Crystal	Symmetry	Case	Theory	Remark	Result
HfNi2Ga	Fm-3m	(110) surface, 8.5 Å film	r²SCAN	-	workfunction 4.08 eV
CoPtSi4TiW	#8	-	r²SCAN	doubtful: the cell and its end members may not have kept one structure	mixing energy relative to TiWPt2Si4 and TiWCo2Si4 in the P2/m structure 18.63 meV per atom
AuIn4IrSr2	#38	-	HISS	-	calculated E_g 0.00 eV
Co2NiPd2Si10	#71	-	PET-OMat-S (machine-learned potential)	-	atomic volume 14.1 A^3/atom
rutile vanadium(IV) oxide	#136	Ru atom occupying a vanadium lattice site, 25% Ru substitution	PBEsol	-	electronic density of states near the Fermi level (within about 0.4 eV) 0.541 states/eV per atom; spin polarization near E_F 21.90 %; total magnetization of the cell 0.649 μB; maximum atom-resolved spin moment 0.370 μB
Cu5Rh	#155	(10-10) surface, 6.4 Å thick film	r²SCAN+SOC	doubtful: it includes the strain energy of another functional's geometry	surface energy 1.94 J m-2
SrYZn2Ga2	P-3m1	(11-20) surface, 6.7 Å film	HISS	doubtful: it includes the strain energy of another functional's geometry	surface energy 1.26 J m-2
AlB2P3	#156	neutral Al-on-P antisite defect (site 4 of 6), 36-atom simulation cell	r²SCAN	doubtful: the result may have an error that comes from the set-up or the analysis	average displacement of first-nearest-neighbor atoms away from the defect site 0.159 Å
Bi5S2SbTe7	#8	-	LDA	-	calculated lowest direct bandgap 0.529 eV
Ca5GePd2	#69	neutral Ca-on-Pd antisite defect (site 2 of 2), 32-atom simulation cell	HSE06	-	electronic density of states near the Fermi level (within about 0.4 eV) 0.473 states/eV per atom
Cs3RbCu2As2	Pm	Ba substituting for Rb, 1 in 4	r²SCAN	doubtful	total magnetization of the cell 0.492 μB; maximum atom-resolved spin moment 0.023 μB
Ba2F6Ni	#164	-	PBEsol	-	formation energy -3.15 eV atom⁻¹